Computed values

Formula  System  Method  Remark  Result
gas-phase reaction Mo(MeCp)(CO)2(NO) + Si(OH)(NH2)3 → Mo(OSi(NH2)3)(CO)2(NO) + MeCpH  second reactant: a molecular model of a silanol on nitride; surface modeled: silicon nitride; MeCpH: 1-methylcyclopentadiene  ωB97X-D3(BJ)  the new group bends back onto the metal, which a surface may not allow  length of the newly formed Mo–O bond in the first product 2.03 Å; Mayer bond order of the new Mo-O bond in the first product 0.60; Hirshfeld charge of Mo in the first product 0.48 e
gaseous Mo(dmae)  name: (2-dimethylaminoethoxo)molybdenum  ωB97X-D3(BJ)  -  Mo–O distance 1.942 Å; Mo–N distance 2.493 Å; N–Mo–O angle 77 degrees
gaseous MoO2(NEt2)⁻  singlet, anion of: (diethylamido)dioxomolybdenum  ωB97X-D3(BJ)  -  distance between the central Mo atom and a coordinating O atom 1.719 Å; Mo–N distance 1.987 Å; N–Mo–O angle 121 degrees; angle subtended at Mo by two O atoms 118 degrees
gas-phase reaction Mo(N(CH3)2)4 + HOSiH2OSiH2OH → Mo(OSiH2OSiH2OH)(N(CH3)2)3 + HN(CH3)2  second reactant: a molecular model of a pair of neighbouring silanols; surface modeled: silica  ωB97X-D3(BJ)  -  length of the newly formed Mo–O bond in the first product 1.92 Å; Mayer bond order of the new Mo-O bond in the first product 0.76; Hirshfeld charge of Mo in the first product 0.69 e; r_H–N (new bond in product 2) 1.01 Å; MBO of the newly formed H–N bond in product 2 0.98
the first transition state in the aqueous cleavage of the Mo-O bond of MoO2(OH)-OMoO2OH (a cluster model of MoO3) by HF2⁻  3 further explicit waters, etchant at 1 mol/L, a path on which the metal first binds the new group; at this point: Mo-F forms and H transfer  B3LYP-D4/C-PCM  -  Mo-O bond distance (bond to the leaving group) 1.889 Å; imaginary frequency (absolute value) 275 cm-1; interatomic distance r(Mo-F) for the developing bond 2.452 Å; angle of the bond being formed to the leaving-group bond 74 degrees
second transition state in the aqueous cleavage of the Mo-O bond of MoO2(OH)-OMoO2OH (a cluster model of MoO3) by HO2⁻ (keeping its O-O bond)  3 further explicit waters, etchant at 1 mol/L, a path on which the metal first binds the new group; at this point: H transfer  B3LYP-D4/C-PCM  -  Mo-O bond distance (bond to the leaving group) 1.968 Å; imaginary frequency (absolute value) 87 cm-1
reaction of MoCl<sub>5</sub> with HCOOH to form Mo(HCOO)Cl<sub>4</sub> and HCl in the gas phase  -  ωB97X-V  -  length of the newly formed Mo–O bond in the first product 2.08 Å; Mayer bond order of the new Mo-O bond in the first product 1.16; Hirshfeld charge of Mo in the first product 0.71 e
transition state of the gas-phase ligand exchange MoO2(acac)2 + Si2H6 → MoH(O)2(acac) + CH3C(O)CHC(CH3)OSiH2SiH3  singlet path; acac: acetylacetonate  ωB97X-D3(BJ)  -  r(Mo–O) for the bond being broken 2.14 Å; Mayer bond order of the breaking Mo–O bond 0.45; r(Si–H) for the bond being broken 1.59 Å; Mayer bond order of the breaking Si–H bond 0.49; Mo···H separation in the nascent bond 1.84 Å; Mayer bond order between the bond-forming Mo and H atoms 0.44
gaseous MoO2H⁻  triplet, anion of: hydridodioxomolybdenum  ωB97X-D3(BJ)  -  distance between the central Mo atom and a coordinating O atom 1.730 Å; Mo–H distance 1.784 Å; H–Mo–O angle 116 degrees; angle subtended at Mo by two O atoms 127 degrees
gaseous Mo(dmae)2  name: bis(2-dimethylaminoethoxo)molybdenum  ωB97X-D3(BJ)  a ground state's spin is unsure  distance between the central Mo atom and a coordinating O atom 2.066 Å; distance between the central Mo atom and a coordinating N atom 2.238 Å; angle subtended at Mo by two N atoms 178 degrees; minimum N-Mo-O angle 80 degrees; max. bond angle N-Mo-O 100 degrees; angle subtended at Mo by two O atoms 180 degrees
gaseous Mo(OAc)2  name: bis(acetato)molybdenum  ωB97X-D3(BJ)  -  distance between the central Mo atom and a coordinating O atom 2.157 Å; smallest ∠(O–Mo–O) 61 degrees; ∠(O–Mo–O)_max 180 degrees
gaseous MoOCl(NH2)⁺  doublet, cation of: amidochlorooxomolybdenum  ωB97X-D3(BJ)  -  Mo–O distance 1.624 Å; Mo–Cl distance 2.190 Å; Mo–N distance 1.868 Å; Cl–Mo–N angle 121 degrees; Cl–Mo–O angle 118 degrees; N–Mo–O angle 111 degrees